DFT results

At the ωB97X-D3(BJ) level, gaseous PF2Br (name: bromodifluorophosphine) shows a Hirshfeld partial charge on phosphorus of 0.34 e, a Hirshfeld charge on each F atom of -0.13 e and a Hirshfeld partial charge on bromine of -0.09 e.
At the ωB97X-D3(BJ) level, gaseous PMe2⁻ (singlet, anion of: dimethylphosphorus) shows a Hirshfeld partial charge on phosphorus of -0.51 e and a charge per CH3 ligand (Hirshfeld) of -0.24 e.
According to ωB97X-D3(BJ), gaseous PHMe2 (name: dimethylphosphine) has a Hirshfeld partial charge on phosphorus of 0.07 e, a Hirshfeld net atomic charge of the lone H substituent at the central P of -0.01 e and a charge per CH3 ligand (Hirshfeld) of -0.03 e.
According to ωB97X-D3(BJ), gaseous PH2Cl⁺ (doublet, cation of: chlorophosphine) has a Hirshfeld partial charge on phosphorus of 0.55 e, a Hirshfeld charge on each H atom of 0.11 e, a Hirshfeld partial charge on chlorine of 0.22 e, an integrated spin density on the P atom (Hirshfeld partitioning) of 0.70, a Hirshfeld spin on each H of 0.05 and an integrated spin density on the Cl atom (Hirshfeld partitioning) of 0.20.
At the ωB97X-D3(BJ) level, gaseous POCl⁺ (doublet, cation of: chlorooxophosphorus) shows a Hirshfeld partial charge on phosphorus of 0.78 e, a Hirshfeld partial charge on oxygen of -0.09 e, a Hirshfeld partial charge on chlorine of 0.30 e, an integrated spin density on the P atom (Hirshfeld partitioning) of 0.47, an integrated spin density on the O atom (Hirshfeld partitioning) of 0.31 and an integrated spin density on the Cl atom (Hirshfeld partitioning) of 0.22.
According to ωB97X-D3(BJ), gaseous PH(CF3) (name: hydrido(trifluoromethyl)phosphorus) has a Hirshfeld partial charge on phosphorus of 0.11 e, a Hirshfeld partial charge on hydrogen of 0.01 e, a net charge on the trifluoromethyl ligand from Hirshfeld population analysis of -0.12 e, an integrated spin density on the P atom (Hirshfeld partitioning) of 0.89, an integrated spin density on the H atom (Hirshfeld partitioning) of 0.03 and a Hirshfeld spin population on the CF3 ligand of 0.08.
According to ωB97X-D3(BJ), gaseous POBr⁻ (doublet, anion of: bromooxophosphorus) has a Hirshfeld partial charge on phosphorus of -0.09 e, a Hirshfeld partial charge on oxygen of -0.46 e, a Hirshfeld partial charge on bromine of -0.44 e, an integrated spin density on the P atom (Hirshfeld partitioning) of 0.71, an integrated spin density on the O atom (Hirshfeld partitioning) of 0.23 and an integrated spin density on the Br atom (Hirshfeld partitioning) of 0.06.
At the ωB97X-D3(BJ) level, gaseous PO2Cl⁻ (doublet, anion of: chlorodioxophosphorus) shows a Hirshfeld partial charge on phosphorus of 0.23 e, a Hirshfeld charge on each O atom of -0.46 e, a Hirshfeld partial charge on chlorine of -0.31 e, an integrated spin density on the P atom (Hirshfeld partitioning) of 0.52, a Hirshfeld spin on each O of 0.16 and an integrated spin density on the Cl atom (Hirshfeld partitioning) of 0.16.
According to ωB97X-D3(BJ), gaseous PH2 (name: phosphorus dihydride) has a Hirshfeld partial charge on phosphorus of 0.02 e, a Hirshfeld charge on each H atom of -0.01 e, an integrated spin density on the P atom (Hirshfeld partitioning) of 0.93 and a Hirshfeld spin on each H of 0.03.
According to ωB97X-D3(BJ), gaseous P(OMe)3 (name: trimethoxyphosphine) has a Hirshfeld partial charge on phosphorus of 0.28 e, a minimum q_Hirshfeld among the OMe ligands of -0.10 e and a maximum Hirshfeld charge among the OMe ligands of -0.09 e.
At the ωB97X-D3(BJ) level, gaseous PEt2⁻ (singlet, anion of: diethylphosphorus) shows a Hirshfeld partial charge on phosphorus of -0.45 e and a Hirshfeld partial charge of each Et group of -0.28 e.
According to ωB97X-D3(BJ), gaseous P(OMe)2⁺ (singlet, cation of: dimethoxophosphorus) has a Hirshfeld partial charge on phosphorus of 0.65 e, a minimum q_Hirshfeld among the OMe ligands of 0.17 e and a maximum Hirshfeld charge among the OMe ligands of 0.18 e.
At the ωB97X-D3(BJ) level, gaseous PMe2(NHtBu)⁺ (doublet, cation of: (tert-butylamino)dimethylphosphine) shows a Hirshfeld partial charge on phosphorus of 0.42 e, a charge per CH3 ligand (Hirshfeld) of 0.14 e, a Hirshfeld charge on the tert-butylamido ligand of 0.30 e, an integrated spin density on the P atom (Hirshfeld partitioning) of 0.54, a sum of Hirshfeld atomic spin populations within each CH3 ligand of 0.1 and a Hirshfeld spin population on the tert-butylamido ligand of 0.29.
At the ωB97X-D3(BJ) level, gaseous PH2Me (name: methylphosphine) shows a Hirshfeld partial charge on phosphorus of 0.04 e, a Hirshfeld partial charge of each terminal H ligand at the P center of -0.01 e and a sum of Hirshfeld atomic charges over the CH3 ligand of -0.02 e.
At the ωB97X-D3(BJ) level, gaseous PF5⁺ (doublet, in loosely held pieces, cation of: phosphorus pentafluoride) shows a Hirshfeld partial charge on phosphorus of 0.84 e, a lowest net atomic charge on F from Hirshfeld population analysis of 0.03 e, a highest q_Hirshfeld among the F atoms of 0.05 e, an integrated spin density on the P atom (Hirshfeld partitioning) of 0.00, a lowest Hirshfeld spin population among the fluorine atoms of 0.00 and a most positive spin population of an individual fluorine atom from Hirshfeld analysis of 1.
According to ωB97X-D3(BJ), gaseous PH2(tBu)⁺ (doublet, cation of: (tert-butyl)phosphine) has a Hirshfeld partial charge on phosphorus of 0.49 e, a Hirshfeld partial charge of each terminal H ligand at the P center of 0.08 e, a Hirshfeld charge of the tBu ligand of 0.35 e, an integrated spin density on the P atom (Hirshfeld partitioning) of 0.78, an unpaired spin population on each terminal H of the central P from Hirshfeld analysis of 0.04 and a Hirshfeld spin population on the tert-butyl ligand of 0.15.